Calculated properties

Task: estimate the r2SCAN result for Al$_3$Si$_2$Sr$_3$ (Cmcm).
Answer: bulk modulus K 48 GPa

Q: What does r²SCAN+U+rVV10 give for As$_3$LaNi$_4$O$_{12}$ (P1)?
A: The bulk modulus K is 86 GPa.

Task: estimate the r²SCAN+rVV10 result for Ga$_2$SbSc$_5$ (I4/mcm).
Answer: bulk modulus K 80 GPa

Q: What does r²SCAN+rVV10 give for CaGa$_3$Pt (I4mm)?
A: The bulk modulus K is 86 GPa.

Task: estimate the r2SCAN result for Dy5Cd (Cmmm).
Answer: bulk modulus K 45 GPa

Task: estimate the r2SCAN result for PbRu3O8 (Immm).
Answer: bulk modulus K 218 GPa

Task: estimate the r²SCAN+U result for LuMo$_{16}$O$_{48}$Y$_{15}$ (Cm).
Answer: bulk modulus K 186 GPa

Q: What does r2SCAN give for 1H-AlCaSi?
A: The bulk modulus K is 61 GPa.